We ran r2SCAN-D4/SMD//B3LYP-D4 on HF-assisted peracetic acid oxidation of the Si–H bond in Si(SiH3)F2-H in water (Si cluster model) (3 extra explicit H2O, preassociated etchant at 1 mol/L, multistep oxidation) (remark: this method missed its lab check; the change with temperature is unreliable) and found that its log10 of the Eyring rate per bond in s⁻¹ (80 °C, 1 mol/L of preassociated etchant) is 7.4.

When the aqueous cleavage of the Mo-N bond of MoO2(OH)-NHMoO2OH (a cluster model of the oxidised surface of a nitride of Mo) by HF2⁻ (3 further explicit waters, etchant at 1 mol/L, a path on which the metal first binds the new group) is calculated with ωB97M-V/C-PCM//B3LYP-D4 (remark: this method missed its lab check; the change with temperature is unreliable; another path, with a much lower barrier, may be taken instead; the metal has fewer neighbors than in many solids, so may react far more easily than its film; the metal may hold too few waters; ωB97M-V's barriers on metals are below measured ones; forms with a further bridge, which can be much lower, were left out), the log10 of the Eyring rate per bond in s⁻¹ (80 °C, 1 mol/L of etchant) is 9.0.